Crystal; Space group; System; Theory; Density of states within about 0.4 eV of the Fermi level [states/eV per atom]
MgZr6Al; P4/mmm; -; DFT-r2SCAN; 0.886
WCoNi2; I-4m2; neutral Ni-on-W antisite (Ni_{W}), 32-atom supercell; DFT-HSE06; 0.501